Simulation summary

| compound | method | remark | Ea relative to separately adsorbed reactants [eV] |
|---|---|---|---|
| reaction CH₂C(C)CH* + O* → CH₂C(C)C* + OH* on the Ru(0001) surface | r²SCAN+rVV10//rev-vdW-DF2 | the same calculation in rev-vdW-DF2 missed its lab check | 1.95 |
| the reaction SiH4* + F* → SiH3* + HF* on Mo(111) | rev-vdW-DF2 | this method missed its lab check; the barrier may be far too high, as the path may not begin at the reactant's lowest pose; probably too high; only an estimate, as no saddle converged | 0.52 |